| Crystal | System | Functional | Remark | Shortest F-Si distance from the solute [Å] | Bader charge of the F solute [e] | Voronoi volume of the F solute [Å³] |
|---|---|---|---|---|---|---|
| F in an interstitial site at the Si-terminated 3C-SiC(111)/Si-terminated CoSi₂(111) coincidence boundary | most energetically favourable site, 1 impurity atom per 1.10 nm², cell matching 9:13, misorientation 13.9°, strain on SiC 1.5%/1.5% | DFT (r2SCAN) | an idealized interface, with no sites tried inside the SiC | 1.57 | -0.95 | 12.2 |
| fluorine at the coincidence-lattice interface of rhodium (111) with the (0001) face of β-phase Si₃N₄ | most energetically favourable site, 1 impurity atom per 1.56 nm², cell matching 25:3, misorientation 30°, strain on Si₃N₄ 2%/2% | DFT (r2SCAN) | an idealized interface, with no sites tried inside the Si3N4 | 1.59 | -0.91 | 14.3 |
| fluorine at the coincidence-lattice interface of iridium (111) with the (0001) face of β-phase Si₃N₄ | most energetically favourable site, 1 impurity atom per 1.60 nm², cell matching 25:3, misorientation 30°, strain on Si₃N₄ 3.2%/3.2% | DFT (r2SCAN) | an idealized interface, with no sites tried inside the Si3N4 | 1.63 | -0.91 | 15.0 |